{"formula": "GaN (gallium mononitride)", "case": "Sn–F complex (Sn_Ga–F_i), charge state 0", "xc": "DFT (r2SCAN)", "remark": "such values missed their lab check", "N 1s BE(defective) − BE(pristine), initial state only, 2-atom mean for the lower-valued of 2 kinds of site at 2.0 Å from the defect centre [eV]": -0.02, "N 1s BE shift vs. defect-free bulk in the initial-state approximation (single atom 2.0 Å from the defect centre, higher-valued of 2 environments at this distance) [eV]": 0.05, "N 1s binding energy shift from the defect-free crystal in the initial-state approximation, for one atom 3.0 Å from the defect centre (lower value of 2 site types at this distance) [eV]": -0.40, "nitrogen 1s initial-state chemical shift in binding energy, referenced to the perfect lattice and averaged over the 2 atoms in the higher-valued of 2 distinct sets lying 3.0 Å from the centre of the defect [eV]": -0.34, "initial-state shift in N 1s core-electron binding energy (ΔCEBE) from its perfect-crystal value, for a single atom 3.1 Å from the defect center [eV]": 0.41, "initial-state shift in N 1s core-electron binding energy (ΔCEBE) from its perfect-crystal value, for a single atom 3.7 Å from the defect center [eV]": 0.15}
{"formula": "beta-trisilicon tetranitride", "case": "Si–vacancy complex (SiN–VN), charge +2, N position with CN 3 and d(N–Si) = 1.73–1.74 Å, plus N position with CN 3 and d(N–Si) = 1.73 Å", "xc": "DFT (r2SCAN)", "remark": "such values missed their lab check", "initial-state shift in N 1s core-electron binding energy (ΔCEBE) from its perfect-crystal value, for a single atom 1.9 Å from the defect center [eV]": 2.91, "N 1s binding energy shift from the defect-free crystal in the initial-state approximation, for one atom 2.7 Å from the defect centre (lower value of 2 site types at this distance) [eV]": 0.80, "N 1s BE shift vs. defect-free bulk in the initial-state approximation (single atom 2.7 Å from the defect centre, higher-valued of 2 environments at this distance) [eV]": 1.06, "initial-state shift in N 1s core-electron binding energy (ΔCEBE) from its perfect-crystal value, for a single atom 3.0 Å from the defect center [eV]": 1.00, "N 1s BE(defective) − BE(pristine), initial state only, 2-atom mean for the lower-valued of 2 kinds of site at 3.5 Å from the defect centre [eV]": 0.80, "N 1s BE shift vs. defect-free bulk in the initial-state approximation (single atom 3.5 Å from the defect centre, higher-valued of 2 environments at this distance) [eV]": 1.10}